DFT results

Within DFT-r2SCAN, ZnIn2PbAs4 in I-42m (remark: doubtful: differences from other cells or methods may come from unequal k-meshes, smearings or other settings) is found to have a shear modulus (VRH average) of 29.08 GPa, a Young's modulus (Voigt–Reuss–Hill average) of 74.56 GPa, a C$_{11}$ of 81.32 GPa, a C$_{12}$ of 44.68 GPa, a C$_{13}$ of 44.30 GPa and a C$_{33}$ of 83.95 GPa.
Within r2SCAN+D3(BJ), trigonal InSiTe$_3$ in P$\bar{3}$1m (+3% [11$\bar{2}$0]/[1$\bar{1}$00] shear strain) is found to have a median optical transition energy of 3.604 eV, a strain energy of 2.459 meV per atom and a shear stress of 0.840 GPa.